Computed values

Crystal & Symmetry & Method & Result \\
\hline
LaBiS3 & P2_1/c & r2SCAN+rVV10 & V_zz(La) 11.1 ×10²¹ V/m²; EFG asymmetry parameter η at the La site 0.87; La quadrupolar coupling magnitude 55.5 MHz; position of the highest-frequency peak in the lanthanum NQR spectrum 10.9 MHz; V_zz(Bi) -23.2 ×10²¹ V/m²; EFG asymmetry parameter η at the Bi site 0.84 \\
AgPtO2 & C2/m & r2SCAN & m*_DOS (electrons) 0.96 mₑ; effective density of states at the conduction band edge at 300 K 2.4e+19 cm^-3; energy of the next conduction band above the lowest one 0.94 eV; effective hole mass 0.72 mₑ; m_dh* 1.2 mₑ; hole effective density of states (Nv) at 300 K 3.4e+19 cm^-3 \\
UO2(C2O4)·3H2O & P2_1/c & r2SCAN+rVV10 & hole mass along an axis tilted 25° from [101] 1.4 mₑ; hole mass along an axis tilted 7° from [10−1] 14 mₑ; hole effective mass along the b axis 31 mₑ \\
La4N2Te3 & Pnma & HSE06 & calculated smallest direct gap 1.66 eV; calculated SOC-corrected band gap 1.40 eV; calculated E_g^dir (with SOC) 1.62 eV \\
Rh2As & Pnma & r2SCAN & g(E_F) 0.67 per eV per atom \\
LiSr2Be(B2O5)(BO3) & P2_1/c & r2SCAN + spin-orbit coupling & r2SCAN-calculated gap including spin-orbit effects 5.43 eV \\
K3CrS4 & Fmm2 & r2SCAN+rVV10 & formation energy from the elements -1.11 eV atom⁻¹ \\
RbNbTeO6 & Imma & r2SCAN shifted to the HSE06 gap & direct-transition absorption onset at α = 1 × 10⁴ cm⁻¹ 4.54 eV; calculated excess of the optical onset over the energy gap 0.46 eV; direct-transition absorption onset at α = 10 × 10⁴ cm⁻¹ 4.90 eV; 589 nm absorption coefficient due to k-conserving transitions 0.00 per μm; limiting efficiency of a 0.5-micrometre-thick solar cell based on the direct absorption spectrum 0.0 % \\
Fr2MnVS4 & C2/c & r2SCAN+rVV10 & m_e*[010] 0.96 mₑ; electron effective mass along a 35 mₑ \\
LiHCO3 & P-1 & r2SCAN+rVV10 & V_zz(Li) -0.052 ×10²¹ V/m²; EFG asymmetry parameter η at the Li site 0.79; Li quadrupolar coupling magnitude 0.050 MHz; position of the highest-frequency peak in the lithium NQR spectrum 0.027 MHz; V_zz(H) 2.05 ×10²¹ V/m²; EFG asymmetry parameter η at the H site 0.22 \\
NaIn2UI6 & R3 & r2SCAN+U & VBM offset between the two spin channels 0.71 eV; energy separation between the spin-up and spin-down conduction band minima 0.37 eV \\
LaTaN3 & C2/m & r2SCAN & V_zz(La) -8.99 ×10²¹ V/m²; EFG asymmetry parameter η at the La site 0.68; La quadrupolar coupling magnitude 44.8 MHz; position of the highest-frequency peak in the lanthanum NQR spectrum 9.13 MHz; V_zz(Ta) 12.7 ×10²¹ V/m²; EFG asymmetry parameter η at the Ta site 0.31 \\